crystal  symmetry  case  method  La–As interatomic distance (4 closest As neighbours) [angstrom]
zinc-blende InAs  F-43m  La on In's site, neutral  r²SCAN  2.89